Calculated properties

stishovite (SiO2) (P42/mnm), P substituting for Si, 1 in 8 by SCAN+rVV10 → total spin moment m_s of the cell 0.998 Bohr magnetons, maximum local spin moment 0.361 Bohr magnetons